Computed values

Crystal & Space group & Method & Result \\
\hline
Sr$_{6}$MgIn$_{5}$ & Immm & r²SCAN & field gradient Vzz (Mg) 0.17 ×10²¹ V/m²; field gradient's asymmetry (Mg) 0.32; quadrupole coupling size (Mg) 0.823 MHz; highest NQR line (Mg) 0.242 MHz \\
Ba2MnInSe5 & Cmc21, No. 36 & r²SCAN+rVV10 & field gradient Vzz (Mn) 1.43 ×10²¹ V/m²; field gradient's asymmetry (Mn) 0.63; quadrupole coupling size (Mn) 11.4 MHz; highest NQR line (Mn) 3.22 MHz; field gradient Vzz (In) 4.30 ×10²¹ V/m²; field gradient's asymmetry (In) 0.63 \\